DFT results

Compound & Symmetry & System & Theory & WF [eV] \\
\hline
ErScZr$_2$Ru$_4$(104) surface & No. 123 & - & r2SCAN & 4.01 \\
Nb$_6$PtAl(210) surface & No. 200 & - & r2SCAN & 4.16 \\
In$_5$SbTe$_4$(114) surface & No. 139 & - & r²SCAN+rVV10 & 4.51 \\
LiNiGa(01$\bar{1}$2) surface & No. 164 & spin polarisation off & r2SCAN & 3.94 \\
AlGe$_2$Si$_2$As(11$\bar{2}$0) surface & No. 156 & - & r2SCAN & 4.86 \\
NaAu$_4$Ga$_2$(10$\bar{1}$) surface & No. 14 & - & r²SCAN+rVV10 & 3.68 \\
ReB2-type WB$_2$(20$\bar{2}$1) surface & - & - & r2SCAN & 4.50 \\
L10 MnIr(110) surface & - & - & r2SCAN & 4.77 \\
MgB2C & Amm2 & (110) surface & r2SCAN & 3.88 \\
TiV$_2$O$_6$(100) surface & No. 136 & - & r2SCAN & 5.57 \\
ScGe$_2$(150) surface & No. 63 & - & r2SCAN & 4.30 \\
LiTiZn$_2$(110) surface & No. 225 & - & PBEsol & 4.04 \\
NiCu$_4$Al$_5$(11$\bar{2}$) surface & No. 12 & spin polarisation off & r2SCAN & 4.31 \\
ZrNb$_7$(211) surface & No. 229 & - & r2SCAN & 4.00 \\
BaCu$_2$(0001) surface & No. 191 & - & r2SCAN & 1.98 \\
OsPtP$_4$(001) surface & No. 14 & - & r2SCAN & 5.18 \\
Sc$_2$GeSi(110) surface & No. 38 & - & r²SCAN+rVV10 & 4.13 \\
Co5Ni7 & Cmmm & (061) surface & r2SCAN & 4.98 \\
BaTaO$_3$(210) surface & No. 221 & - & r2SCAN & 2.13 \\
CaFeCoB$_6$(130) surface & No. 44 & - & r2SCAN & 4.02 \\
Fe$_2$NiPt(212) surface & No. 123 & - & r2SCAN & 4.56 \\
Ti$_3$NbN$_4$(10$\bar{1}$0) surface & No. 194 & - & r2SCAN & 3.21 \\
YZr2B6 & P6/mmm & (11-21) surface & r2SCAN & 3.67 \\
K$_2$Mg$_2$Zn$_{15}$(01$\bar{1}$2) surface & No. 166 & - & r2SCAN & 3.08 \\
NaPd$_4$Sn$_4$(110) surface & No. 87 & - & r2SCAN & 3.70 \\
Sc$_6$Mg$_2$Zn(109) surface & No. 139 & - & LDA & 3.86 \\
Co$_4$PtGa$_5$(210) surface & No. 83 & - & r2SCAN & 4.67 \\
MnRuSn(210) surface & No. 216 & - & r2SCAN & 4.21 \\
CsLiYTe$_3$(100) surface & No. 63 & - & r²SCAN+rVV10 & 4.69 \\
Hf$_3$TiNi$_2$(111) surface & No. 227 & spin polarisation off & r2SCAN & 3.27 \\
Mo2Tc & I4/mmm & (101) surface & r²SCAN+rVV10 & 3.92 \\
Hf4O & P-3m1 & (0001) surface & PBEsol & 4.14 \\